Simulation summary

| Formula | Symmetry | Theory | Remark | Formation energy [eV atom⁻¹] |
|---|---|---|---|---|
| Zn8S6TeSe | Pm, monoclinic | DFT (r2SCAN) | - | -0.88 |
| FeCoAl2 | I41/amd, tetragonal | DFT-LDA | - | -0.56 |
| Ti6W5Ru | Immm | PET-OMat-S (machine-learned potential) | - | -0.05 |
| Cs3Na3Sb2 | P3m1, trigonal | PBEsol+D3(BJ) | doubtful: it includes the strain energy of another functional's geometry | -0.47 |
| Ti3SnO | Pm-3m, cubic | DFT (PBEsol) | - | -1.28 |
| Ga3NAs2 | P3m1 | hybrid DFT (HSE06) | doubtful: it includes the strain energy of another functional's geometry | -0.18 |
| Fe4CoIn2 | R-3m, rhombohedral | MACE-MPA-0 (machine-learned potential) | - | 0.15 |
| Sr2IrBiO6 | P-1, triclinic | hybrid DFT (HSE06) | not the ground state; doubtful | -1.69 |
| MgHgZn3S5 | Imm2, orthorhombic | rSCAN | doubtful: it includes the strain energy of another functional's geometry | -0.95 |
| Ca2SnS2Se2 | I4/mmm | DFT (PBEsol) | - | -1.05 |
| Ga2BPAs2 | Imm2 | RPA@r2SCAN | - | -0.25 |
| PbCd2ZnSe4 | P1, triclinic | hybrid DFT (HSE06) | - | -0.66 |
| Ba2CoNiSb2 | P-6m2, hexagonal | MACE-MPA-0 (machine-learned potential) | - | -0.48 |
| sodium fluorotitanate (Na2TiF6) | P-31m, trigonal | rMS-RPBEl | - | -3.06 |
| Ti3Ni5Al4 | Pmm2, orthorhombic | BEEF-vdW | doubtful: it includes the strain energy of another functional's geometry | -0.44 |
| HfWS3Se | R3m, rhombohedral | DFT (r2SCAN) | doubtful: it includes the strain energy of another functional's geometry | -1.12 |
| Sc2CuAlO5 | P3m1, trigonal | RPA@r2SCAN | - | -2.80 |
| Sc2Ru6B | Fm-3m | vdW-DF2 | doubtful: it includes the strain energy of another functional's geometry | -0.26 |
| M'-lutetium orthotantalate | - | MACE-MPA-0 (machine-learned potential) | doubtful: it relaxed to a cell whose proportions differ from the given one's by over 8% | -3.47 |
| YFe2 | Fd-3m | PET-OMat-S (machine-learned potential) | - | -0.04 |
| CoAl2Ge2 | C2/m, monoclinic | MACE-MPA-0 (machine-learned potential) | - | -0.17 |
| InSn2Sb3 | Cmcm, orthorhombic | DFT (r2SCAN) | - | 0.00 |
| hydrogen iodide (HI) | Pnma, orthorhombic | PBEsol+D3(BJ) | - | -0.30 |
| In6AlSb7 | R3 | DFT (PBEsol) | - | -0.08 |